Simulation summary

compound, space group, case, functional, remark, spin-up minus spin-down p occupation in the atom's PAW sphere [electrons]
quartz (SiO2), "P3_221, No. 154", "Fe at an interstitial site (Fe_i), charge +2, spin 2, about C1 symmetry, nucleus: O with 2 Si at 1.64 to 1.66 Å, 2.46 Å from the atom with the most spin", HSE06, -, 0.018
β-Si3N4, "P6_3/m, No. 176", "Ge–vacancy defect pair (Ge_Si–V_N), charge -2, spin 1/2, on the N site with 3 Si at a mean 1.74 Å, about Cs symmetry, nucleus: N with 3 Si at 1.73 to 1.74 Å, 3.52 Å from the atom with the most spin, mean of 2 alike", HSE06, -, 0.004
m-HfO2, -, "C–C defect pair (C_O–C_O), charge -1, spin 1/2, on the O site with 4 Hf at a mean 2.20 Å and the O site with 3 Hf at a mean 2.08 Å, about C1 symmetry, nucleus: O with 3 Hf at 2.02 to 2.14 Å, 2.97 Å from the atom with the most spin", HSE06, -, 0.014
alpha-Al2O3, -, "vacancy on the Al sublattice (V_Al), charge +3, spin 2, about C1 symmetry, nucleus: O with 3 Al at 1.88 to 1.96 Å, with the most spin, mean of 3 alike", HSE06, "a lower, rearranged state exists; the state is in doubt; the ground state is unsure", 0.654